Relaxed structures from a DFT study of an O vacancy near the interface of HfO2 on GaN(0001)

They can include metastable forms and reference structures, such as a clean host or a free molecule. Learned potentials proposed many of the starting structures, and made any amorphous part.

A periodic cell (Ga150H8Hf72N150O145, charge +1, net moment 1 μB), relaxed in HSE06:
525
Lattice="11.037 11.47 0 -11.92 11.47 0 0.3635 -0.1144 23.3649" pbc="T T T"
N -2.523 2.623 0.119
N 2.564 4.034 0.11
N -1.229 7.885 0.118
N -10.486 10.259 0.082
N 0.993 10.268 0.125
N -5.195 11.904 0.066
N 6.288 11.9 0.101
N -2.943 14.089 0.13
N -6.154 14.909 0.109
N 5.354 14.88 0.081
N 2.122 15.513 0.062
N -1.652 19.338 0.053
N 0.593 1.693 0.231
N -0.517 4.747 0.165
N -6.616 6.431 0.158
N 4.85 6.421 0.201
N 1.815 7.042 0.238
N 6.991 8.639 0.212
N -4.489 8.654 0.207
N -7.331 9.362 0.179
N 4.14 9.357 0.205
N 0.14 13.119 0.206
N -0.921 16.204 0.162
N 1.394 18.509 0.247
N -3.481 5.662 0.296
N -2.144 10.952 0.317
N 9.348 10.957 0.277
N -3.91 17.118 0.28
N -8.251 12.488 0.376
N 3.231 12.483 0.386
Ga 0.537 8.455 0.748
Ga -2.664 9.102 0.713
Ga 3.944 16.066 0.711
Ga 0.097 19.907 0.718
Ga -3.093 20.562 0.65
Ga -3.922 3.81 0.8
Ga 4.365 4.609 0.761
Ga -1.658 6.124 0.846
Ga -5.65 10.091 0.834
Ga 5.83 10.084 0.829
Ga -8.679 10.631 0.762
Ga 2.797 10.627 0.779
Ga -3.431 12.336 0.799
Ga 8.051 12.333 0.804
Ga -6.517 13.139 0.849
Ga -4.371 15.278 0.796
Ga -2.084 17.582 0.814
Ga -0.754 2.95 0.858
Ga 1.232 5.263 0.858
Ga -11.802 11.461 0.926
Ga 4.963 13.124 0.866
Ga -9.661 13.722 0.935
Ga 1.809 13.713 0.901
Ga -1.169 14.412 0.868
Ga 0.806 16.73 0.864
Ga -4.85 6.886 0.964
Ga -7.922 7.657 0.95
Ga 3.54 7.652 0.954
Ga -0.33 11.439 0.968
Ga -5.286 18.341 0.965
N 0.495 8.427 2.735
N -2.611 9.171 2.722
N 3.991 16.076 2.719
N 0.059 19.895 2.711
N -3.04 20.636 2.681
N -0.814 3.038 2.823
N -3.913 3.846 2.769
N 4.43 4.604 2.754
N 1.34 5.34 2.804
N -1.714 6.132 2.798
N -5.669 10.008 2.791
N 5.81 10.003 2.788
N -8.757 10.698 2.75
N 2.717 10.7 2.768
N -11.855 11.448 2.841
N -3.461 12.26 2.76
N 8.023 12.257 2.759
N -6.541 13.041 2.793
N 4.933 13.043 2.802
N 1.823 13.768 2.836
N -1.251 14.504 2.825
N -4.352 15.31 2.767
N 0.906 16.808 2.803
N -2.149 17.596 2.775
N -4.825 6.89 2.864
N 6.659 6.881 2.864
N -7.909 7.662 2.859
N 3.56 7.659 2.865
N -0.384 11.45 2.876
N -9.647 13.764 2.861
Ga -2.59 2.563 3.417
Ga 2.687 4.091 3.436
Ga -0.415 4.832 3.441
Ga -3.471 5.619 3.439
Ga 4.88 6.368 3.44
Ga 1.776 7.136 3.42
Ga -1.276 7.93 3.391
Ga -4.359 8.704 3.415
Ga 7.13 8.702 3.386
Ga -7.431 9.46 3.423
Ga 4.047 9.458 3.419
Ga -10.511 10.177 3.412
Ga 0.966 10.178 3.433
Ga -2.175 10.945 3.416
Ga 9.313 10.934 3.386
Ga -5.217 11.774 3.431
Ga 6.26 11.769 3.419
Ga -8.307 12.48 3.407
Ga 3.162 12.484 3.405
Ga -3.03 14.032 3.424
Ga -6.13 14.832 3.405
Ga 5.344 14.835 3.394
Ga 2.253 15.558 3.424
Ga -0.851 16.301 3.437
Ga -3.904 17.084 3.435
Ga 4.438 17.833 3.439
Ga 1.34 18.607 3.409
Ga -1.714 19.396 3.367
Ga 0.497 1.773 3.457
Ga 0.058 13.246 3.474
N 7.121 8.688 5.347
N 9.316 10.956 5.348
N 5.345 14.815 5.349
N -1.719 19.388 5.34
N 0.485 1.785 5.402
N -2.601 2.559 5.378
N 2.688 4.092 5.388
N -0.41 4.85 5.397
N -3.485 5.628 5.387
N 4.895 6.388 5.382
N 1.79 7.142 5.378
N -1.286 7.924 5.36
N -4.363 8.69 5.375
N -7.443 9.444 5.375
N 4.031 9.443 5.37
N -10.534 10.191 5.37
N 0.933 10.194 5.388
N -2.171 10.965 5.377
N -5.228 11.747 5.38
N 6.243 11.745 5.363
N -8.322 12.488 5.363
N 3.143 12.494 5.361
N 0.039 13.26 5.415
N -3.04 14.031 5.387
N -6.123 14.812 5.365
N 2.248 15.564 5.378
N -0.847 16.316 5.394
N -3.918 17.094 5.388
N 4.454 17.856 5.383
N 1.354 18.61 5.37
Ga 2.262 2.289 5.981
Ga -0.84 3.065 6.024
Ga -3.926 3.84 5.994
Ga 4.461 4.606 5.988
Ga 1.355 5.362 6.015
Ga -1.721 6.146 6.012
Ga -4.815 6.91 6.006
Ga 6.666 6.913 5.987
Ga 3.562 7.664 5.992
Ga 0.47 8.415 6.018
Ga -2.603 9.191 6.032
Ga 8.878 9.181 6.005
Ga -5.683 9.963 6.01
Ga 5.797 9.956 5.986
Ga -8.771 10.709 6
Ga 2.702 10.709 5.995
Ga -0.404 11.467 6.013
Ga 11.08 11.46 5.988
Ga -3.47 12.25 6.033
Ga 8.006 12.236 5.995
Ga -6.559 13.017 5.983
Ga 4.913 13.018 5.965
Ga 1.815 13.769 5.99
Ga -1.283 14.54 6.042
Ga -4.355 15.31 6.016
Ga 4.017 16.074 5.99
Ga 0.916 16.83 6.017
Ga -2.152 17.613 6.011
Ga 3.122 19.133 5.994
Ga 0.034 19.884 6.004
N 2.258 2.282 7.934
N 4.459 4.61 7.926
N 6.651 6.928 7.943
N 5.783 9.956 7.934
N 2.688 10.707 7.942
N 11.077 11.47 7.946
N 8 12.228 7.95
N -6.556 13.011 7.932
N 4.911 13.013 7.912
N 1.801 13.77 7.939
N 7.111 15.313 7.947
N 4.017 16.079 7.929
N -0.842 3.066 7.996
N 1.35 5.356 7.979
N -1.73 6.148 7.971
N -4.823 6.92 7.969
N 3.551 7.665 7.95
N 0.457 8.411 7.973
N -2.606 9.202 7.995
N 8.874 9.186 7.964
N -5.694 9.965 7.964
N -8.777 10.709 7.953
N -0.414 11.48 7.972
N -3.472 12.254 7.996
N -1.286 14.543 8.015
N -4.349 15.319 7.981
N 0.908 16.826 7.985
N -2.154 17.615 7.971
N 3.112 19.134 7.955
N 0.027 19.882 7.962
Ga 2.702 4.069 8.523
Ga -8.315 12.495 8.546
Ga 3.144 12.499 8.523
Ga -6.14 14.803 8.532
Ga 5.333 14.795 8.534
Ga 2.263 15.548 8.544
Ga 0.498 1.771 8.572
Ga -0.429 4.871 8.609
Ga -3.496 5.638 8.577
Ga 4.886 6.399 8.561
Ga 1.792 7.151 8.589
Ga -4.373 8.709 8.628
Ga 7.105 8.708 8.614
Ga -7.451 9.438 8.592
Ga 4.027 9.445 8.573
Ga 0.915 10.201 8.566
Ga 9.323 10.958 8.612
Ga -5.24 11.74 8.602
Ga 6.222 11.731 8.562
Ga 0.045 13.254 8.602
Ga -3.045 14.027 8.648
Ga 8.408 14.01 8.566
Ga -0.865 16.332 8.645
Ga -3.935 17.142 8.565
Ga 4.439 17.861 8.568
Ga 1.35 18.617 8.594
Ga -1.737 19.392 8.641
Ga 0.485 21.667 8.557
Ga -1.304 7.92 8.657
Ga -2.162 10.977 8.666
N 3.154 12.498 10.449
N 2.717 4.033 10.462
N -3.515 5.642 10.53
N 4.857 6.399 10.512
N 4.025 9.452 10.527
N 0.912 10.189 10.505
N 6.221 11.741 10.508
N -8.287 12.494 10.498
N 8.382 14.001 10.537
N -6.148 14.819 10.464
N 5.325 14.799 10.47
N 2.296 15.528 10.489
N -3.958 17.193 10.504
N 4.415 17.863 10.522
N 0.492 21.663 10.497
N 0.514 1.769 10.556
N -0.446 4.863 10.602
N 1.769 7.124 10.564
N -1.315 7.918 10.623
N -4.392 8.736 10.585
N 7.091 8.748 10.566
N -7.46 9.434 10.555
N -2.159 10.997 10.637
N 9.338 10.972 10.573
N -5.235 11.751 10.557
N 0.069 13.244 10.581
N -0.874 16.333 10.647
N 1.328 18.596 10.571
N -1.741 19.403 10.603
N -3.068 14.042 10.668
Ga -0.867 3.042 11.037
Ga 1.385 5.282 11.043
Ga -4.405 15.415 11.012
Ga 2.307 2.264 11.082
Ga 4.454 4.607 11.093
Ga -4.84 6.937 11.085
Ga 6.615 6.982 11.146
Ga 3.547 7.684 11.14
Ga -8.79 10.717 11.087
Ga 2.683 10.728 11.057
Ga 7.968 12.184 11.144
Ga 4.905 13.02 11.108
Ga -6.531 13.053 11.126
Ga 1.865 13.749 11.083
Ga 7.063 15.324 11.054
Ga 4.046 16.071 11.125
Ga 0.957 16.759 11.092
Ga 0.456 8.444 11.16
Ga -5.722 10.013 11.239
Ga 5.761 10.009 11.234
Ga -0.37 11.44 11.235
Ga 11.106 11.43 11.193
Ga 3.09 19.128 11.169
Ga 0.02 19.919 11.156
Ga -1.794 6.153 11.309
Ga -2.627 9.204 11.346
Ga 8.853 9.202 11.324
Ga -3.504 12.219 11.285
Ga -1.258 14.52 11.267
Ga -2.229 17.645 11.289
O -4.678 15.676 12.828
O -1.034 2.701 12.867
O 1.771 5.103 12.86
O -5.095 6.95 12.92
H -2.668 9.303 12.899
H 8.816 9.296 12.88
O -8.888 10.928 12.912
O 2.557 10.943 12.862
O 4.809 12.985 12.913
O 6.985 15.299 12.935
O 1.395 16.614 12.914
O 4.447 4.524 12.976
O 6.212 7.115 12.961
O 3.361 7.862 12.99
O 0.665 8.504 13.049
O -11.575 11.39 13.049
O -6.428 13.126 12.99
O -9.497 13.655 13.02
O 1.957 13.825 12.994
O 4.231 15.984 13.031
O 2.955 19.202 13.049
O 0.225 20 13.046
O -2.088 6.209 13.118
O -5.91 10.132 13.123
O 5.66 10.157 13.107
O -0.135 11.415 13.09
O 7.845 12.118 13.066
O -2.524 17.729 13.089
O -3.765 12.235 13.209
Hf 1.611 6.88 13.854
Hf 8.224 14.011 13.866
Hf 1.077 18.391 13.925
Hf 0.422 1.762 13.97
Hf -6.265 8.267 13.996
Hf -4.383 14.075 13.991
Hf -5.128 5.247 14.148
Hf -7.869 12.241 14.064
Hf 0.201 13.099 14.083
Hf 2.643 15.413 14.126
Hf -5.879 16.894 14.075
Hf 2.944 3.898 14.163
Hf 4.967 8.493 14.219
Hf 3.605 12.164 14.154
Hf 1.453 9.952 14.38
Hf -10.283 10.133 14.391
Hf 7.06 11.109 14.672
O -4.476 8.92 14.822
Hf -4.387 10.99 14.846
O -2.864 15.172 14.809
O 0.065 6.063 14.905
O -6.524 6.47 14.948
O 4.681 6.586 14.9
O -0.473 17.342 14.911
O 1.133 3.373 14.956
Hf -1.924 6.05 15.047
O 6.825 9.049 15.002
O 3.461 10.205 15.014
Hf -2.553 17.389 14.986
O -2.413 4.041 15.07
O 1.583 12.037 15.062
O -5.854 14.926 15.099
O -1.157 1.685 15.305
O 2.511 5.554 15.312
O -8.558 10.708 15.324
O 1.003 14.637 15.291
O 2.135 17.058 15.314
O 1.947 8.081 15.405
O -6.314 11.887 15.442
O -10.705 12.051 15.378
O -1.306 13.018 15.373
O 3.537 13.906 15.433
O 5.223 11.869 15.533
O 7.332 13.143 15.516
O -8.298 13.756 15.457
O -4.56 17.405 15.501
O 1.381 19.5 15.517
O -3.902 6.301 15.647
O 5.706 15.499 15.701
O 0.075 9.912 15.845
O 8.679 10.659 15.839
O -4.119 12.962 15.757
O -0.618 21.193 15.776
O -7.037 8.7 15.898
O -2.734 10.494 15.878
O -2.388 19.139 16.18
O -1.741 7.76 16.339
Hf 0.781 4.804 16.434
O 4.554 8.499 16.354
Hf 0.431 16.29 16.429
Hf 3.189 18.445 16.476
Hf 3.519 6.876 16.633
Hf -3.616 8.567 16.592
Hf 10.561 11.489 16.62
Hf 7.926 8.872 16.678
Hf -1.07 11.425 16.67
Hf 5.601 13.684 16.7
Hf -2.649 14.298 16.704
Hf -6.051 13.636 16.775
Hf -2.009 2.915 16.876
O -5.068 10.168 16.945
Hf 4.382 10.446 16.941
Hf -7.202 10.535 16.852
O -1.351 4.944 16.957
O -2.705 16.454 17.017
O 4.982 5.405 17.124
Hf 2.157 13.6 17.11
O 6.385 10.212 17.203
O 4.383 16.997 17.237
Hf -9.553 13.537 17.294
Hf -0.562 19.795 17.308
O 0.183 3.091 17.372
O 2.49 4.207 17.383
Hf -4.65 5.318 17.442
Hf 0.073 8.413 17.357
O 0.446 12.624 17.493
O -4.54 14.725 17.498
O -0.75 15.067 17.501
O 1.999 15.682 17.499
O 7.168 14.797 17.587
Hf -4.857 16.829 17.579
O -0.164 17.753 17.649
O 0.601 6.385 17.701
O 3.14 11.918 17.712
O -8.442 11.879 17.847
O 0.922 0.775 17.924
O -4.65 7.42 17.922
O 7.096 7.398 17.895
O 1.947 8.832 17.91
O -2.066 12.716 17.979
O 9.436 12.717 18.005
O 1.15 20.367 18.087
O -1.432 21.485 18.112
O -0.763 10.098 18.235
O -5.955 12.107 18.206
O -7.535 14.152 18.16
O 4.032 14.284 18.153
O 5.64 12.293 18.303
O 2.804 18.29 18.522
O -3.24 9.407 18.629
O 3.362 6.658 18.688
O -7.023 9.588 18.653
Hf 3.959 4.677 18.767
O -3.015 5.805 18.786
O 8.186 9.487 18.759
Hf -1.69 16.846 18.808
Hf -1.047 5.642 18.882
O 4.477 9.779 18.873
Hf 3.402 16.286 18.871
Hf -5.065 10.385 19.061
Hf -0.417 13.592 19.125
O -1.004 7.673 19.187
Hf 6.427 10.514 19.248
O -3.624 17.112 19.231
O -1.735 18.969 19.155
Hf -0.016 2.069 19.253
O 1.7 13.908 19.301
O -5.971 16.18 19.275
O 5.507 16.322 19.261
O 2.019 2.628 19.377
O -1.289 3.699 19.515
Hf -8.646 8.644 19.536
Hf 2.917 8.697 19.605
Hf 3.97 12.625 19.608
Hf -3.57 7.534 19.74
Hf -7.608 12.385 19.72
O -1.898 14.975 19.654
Hf -3.976 19.042 19.796
Hf 9.702 10.347 19.941
Hf -1.808 10.358 19.933
O -3.55 11.504 20.32
O -0.527 11.976 20.337
O -5.058 8.83 20.411
O 2.379 10.444 20.415
O -8.867 10.515 20.39
O 7.962 11.571 20.447
O 1.489 16.422 20.386
O -0.12 0.443 20.498
O 6.449 8.854 20.491
O -6.129 11.342 20.655
O -6.356 13.794 20.736
O 5.216 13.927 20.669
O 1.442 5.024 20.85
O 1.435 7.684 20.835
O 5.327 11.506 20.756
O 1.023 19.001 20.842
O 3.971 4.604 20.931
O -0.494 21.083 20.9
O -7.428 7.631 21.041
O -2.427 8.667 21.027
O -1.619 17.17 21.044
O -1.373 5.851 21.053
O 4.04 7.669 21.069
Hf 5.802 15.846 21.144
O 3.735 16.13 21.055
O -2.799 20.175 21.102
O -0.27 9.769 21.216
O -0.169 14.357 21.232
O 7.597 14.795 21.244
Hf -5.744 15.763 21.18
Hf -0.998 19.137 21.24
O 0.136 2.781 21.301
O -4.535 6.427 21.252
Hf -0.573 7.771 21.328
O -8.989 12.808 21.301
O 2.6 12.827 21.317
O -3.984 14.708 21.292
O -5.059 17.859 21.296
Hf -4.784 12.664 21.429
Hf 1.761 14.672 21.365
Hf 2.083 3.226 21.462
Hf -10.348 11.151 21.5
Hf 6.724 12.763 21.504
Hf 2.696 6.303 21.64
Hf 1.082 11.257 21.556
Hf -1.465 3.89 21.652
Hf -1.913 15.265 21.678
Hf 2.358 17.736 21.677
Hf -5.708 7.993 22.076
Hf 5.752 7.957 22.1
H 9.756 10.95 22.634
H -3.219 5.781 22.671
H -1.684 10.865 22.673
H 3.539 12.449 22.731
H -7.971 12.476 22.727
H -3.692 17.226 22.657
